[PBE0-D3(BJ)] gaseous WOCl4(thf), thf: tetrahydrofuran: μ = 5.68 D, HOMO energy level = -8.46 eV, theoretical HOMO/LUMO gap, ΔE_H-L = 4.14 eV, zero-point vibrational energy (ZPVE) = 337.2 kJ/mol, standard molar entropy S°_m(298 K) = 507 J/(mol K), harmonic wavenumber of the strongest infrared band = 364 cm^-1